DFT (PBEsol) gives wurtz-stannite Cu2FeSiS4 (UUDD spin arrangement) (remark: doubtful) a ΔE vs. the FM-start solution of -36.32 meV per Fe atom.
DFT (PBEsol) predicts that TaFe (Pm-3m) (noncoplanar tetrahedral spin state) (remark: doubtful) has a ΔE vs. the FM-start solution of 58.48 meV per Fe atom.
HSE06 hybrid DFT predicts that ScFe4Ga (F-43m) (spins tetrahedral) (remark: doubtful) has a ΔE vs. the FM-start solution of 422.4 meV per Fe atom.
r2SCAN meta-GGA predicts that SrAcFeO4 (I4mm) (↑↑↓ spin order) (remark: doubtful) has a ΔE vs. the FM-start solution of -115.8 meV per Fe atom.
r2SCAN meta-GGA gives ε-Fe3Ge (UUDD spin arrangement) (remark: doubtful) a ΔE vs. the FM-start solution of 106.5 meV per Fe atom.
DFT-LDA predicts that NaFeH3 (P63/mmc) (spiral order, spins rotating in 90° steps) (remark: doubtful) has a ΔE vs. the FM-start solution of 5.944 meV per Fe atom.
r2SCAN meta-GGA predicts that Pt2FeNi2Si2 (C2/m) (↑↑↓ spin order) (remark: doubtful) has a ΔE vs. the FM-start solution of 8.959 meV per Fe atom.
r2SCAN meta-GGA gives TiFeN (P4/nmm) (up-down-up-down spin configuration) (remark: doubtful) a ΔE vs. the FM-start solution of 646.4 meV per Fe atom.